Computed values

Crystal & Symmetry & System & Method & Remark & Isotropic ¹⁷⁷Hf hyperfine coupling a [MHz] & Axial ¹⁷⁷Hf hyperfine coupling b (A∥ = a + 2b) [MHz] \\
\hline
monoclinic HfO$_{2}$ & P2$_{1}$/c, no. 14 & Se-for-O substitution ($\mathrm{Se_{O}}$), charge -1, spin 1/2, on the O site with 3 Hf at a mean 2.08 Å, about C1 symmetry, nucleus: Hf with 7 O at 2.05 to 2.24 Å, 3.48 Å from the atom with the most spin & HSE06 hybrid DFT & hardly checked against measurements for such a metal; the orbital term is left out, and may be large; the isotropic part lacks core polarization & 8.05 & -0.33 \\